Crystal	Space group	System	Functional	Remark	Result
HfZrPdAu	P4mm	-	r²SCAN	-	Vzz(Hf) 10.5 ×10²¹ V/m²; modulus of the hafnium nuclear quadrupole coupling e²Qq/h 854 MHz; highest nuclear quadrupole resonance frequency of hafnium 183 MHz
SiAs4Te7	P-3m1	positive charge carriers (holes)	HSE06 + SOC	-	thermoelectric power (TEP) at 600 K with doping of 1e+18 per cubic centimetre -40 μV/K; thermoelectric power (TEP) at 600 K with doping of 1e+19 per cubic centimetre 64 μV/K
Cr(110)/β-NaFeO2-type LiGaO2(100) stack	-	-	r²SCAN+rVV10 with HSE06 band edges	-	Schottky barrier height for electrons 1.11 eV
AlP0.5625Sb0.4375/GaAs on GaAs(001)	-	-	HSE06 + SOC	the electron barrier from the first layer into the second missed its lab check	conduction band offset Ec(second layer) − Ec(first layer) 0.092 eV; valence band offset Ev(first layer) − Ev(second layer) -0.052 eV
Ba3ZnNb2O9	P-3m1	point defect Nb(Zn)	r²SCAN with HSE06 band edges	further charges may be stable	number of unpaired electrons (q = +2) 1
K6Na3GaSb4	P63/mmc	point defect Ga(Na)	HSE06	further charges may be stable	(0/+2) CTL above the VBM 0.66 eV; (0/+2) CTL below the CBM 0.72 eV
Y2MnCoSi2	P-4m2	-	r²SCAN + SOC	-	μ_orb of Y (spins ∥ c) -0.006 μB; μ_orb of Mn (spins ∥ c) 0.011 μB; orbital contribution to the Y magnetic moment with spins oriented along the a axis -0.005 μB; orbital contribution to the Mn magnetic moment with spins oriented along the a axis 0.019 μB
SrYO(BO3)	Pnma	CB electrons	HSE06 + SOC	-	largest ratio of power factor to scattering time at 600 K with a thermopower of at least 100 μV/K in magnitude 8.9 ×10¹⁰ W/(m K² s); largest ratio of power factor to scattering time at 900 K with a thermopower of at least 100 μV/K in magnitude 18 ×10¹⁰ W/(m K² s)
Ca4(CN2)N2	Pnma	calculated at 300 K	r²SCAN	-	κ_lat 3.4 W/(m·K); isotopically pure lattice thermal conductivity 3.4 W/(m·K); lattice thermal conductivity of a polycrystal with 100 nm grains 3.0 W/(m·K); thermal diffusivity of the lattice 1.7 mm²/s; anharmonic phonon linewidth as a percentage of phonon frequency (weighted by heat capacity) 2.4
YbPdAuSi2	I-4m2	-	r²SCAN	-	Vzz(Pd) 0.30 ×10²¹ V/m²; modulus of the palladium nuclear quadrupole coupling e²Qq/h 4.79 MHz; highest nuclear quadrupole resonance frequency of palladium 1.44 MHz; Vzz(Au) -0.74 ×10²¹ V/m²; asymmetry parameter η of the Au EFG tensor 0.00
Ag2CuSbS4	I-42m	positive charge carriers (holes)	HSE06 + SOC	-	maximum PF/τ at 300 K 10 ×10¹⁰ W/(m K² s); maximum PF/τ at 600 K 32 ×10¹⁰ W/(m K² s); maximum PF/τ at 900 K 53 ×10¹⁰ W/(m K² s)
Sr2NiRh3	R-3m	-	r²SCAN + SOC	-	magnetocrystalline anisotropy energy per unit volume 0.22 MJ/m³; E_MCA 0.15 meV per magnetic atom
Cr2Pd9In	P4/mmm	-	r²SCAN + SOC	-	magnetocrystalline anisotropy energy per unit volume -0.23 MJ/m³; E_MCA -0.13 meV per magnetic atom
Ba3CdTa2O9	P-3m1	point defect Cd(Ba), 1a site, fractional coordinates 0, 0, 0, growth limit where the defect forms most readily	r²SCAN with HSE06 band edges	-	defect formation energy at the valence band maximum (q = +1) 0.31 eV
ferroelectric LiTaO3	-	point defect Hf(Li), in the growth environment that most promotes this defect	r²SCAN with HSE06 band edges	further charges may be stable	defect formation energy with EF halfway between the VBM and CBM -3.66 eV
VRuAs	Pnma	-	r²SCAN	-	Néel temperature 351 K; magnetic transition temperature (MFA) 593 K
La2NiAu	Pmc21	-	r²SCAN	-	modulus of the gold nuclear quadrupole coupling e²Qq/h 293 MHz; highest nuclear quadrupole resonance frequency of gold 158 MHz
TlCrS2	R3m	-	r²SCAN + SOC	-	magnetocrystalline anisotropy energy per unit volume 0.040 MJ/m³; E_MCA 0.021 meV per magnetic atom
TiAu3Zn	C2/m	-	r²SCAN + SOC	-	μ_orb of Ti (spins ∥ [1 0 0.59]) 0.021 μB; Ti orbital magnetic moment (spin quantization axis along b) 0.024 μB
Ruddlesden–Popper Ba3Zr2O7	-	point defect Zr(i), in the growth environment that most promotes this defect	r²SCAN with HSE06 band edges	further charges may be stable	defect formation energy with EF halfway between the VBM and CBM -0.88 eV
KVOF4	P21/c	-	r²SCAN	-	hole Fröhlich coupling constant 20.6
LaTaN3	Cm	-	r²SCAN	-	root-mean-square displacement of La along one axis at 298 K 0.069 Å; root-mean-square displacement of Ta along one axis at 298 K 0.058 Å; root-mean-square displacement of N along one axis at 298 K 0.073 Å
CaAlTeO6	P-31c	-	HSE06	-	calculated bandgap 0.2 eV
amorphous W72Ti28	-	-	r²SCAN	a learned potential made the glass	Young's modulus 156.874 GPa